Simulation summary

[r2SCAN meta-GGA] GeNiSi (space group No. 216): mean density of states in a window of roughly ±0.2 eV centred on EF = 0.303 states/eV per atom, average vF = 7.781 10⁵ m/s
[GGA-PBEsol] anti-ThCr2Si2-type BiEr₂O₂, at 12 GPa (remark: doubtful): mean density of states in a window of roughly ±0.2 eV centred on EF = 2.626 states/eV per atom
[GGA-PBEsol] MoWSe6 (space group P4mm) (remark: doubtful): mean density of states in a window of roughly ±0.2 eV centred on EF = 0.344 states/eV per atom
[DFT-LDA] AuPb₂Sn₂ (space group No. 37), +2% biaxial strain in the (001) plane: mean density of states in a window of roughly ±0.2 eV centred on EF = 0.549 states/eV per atom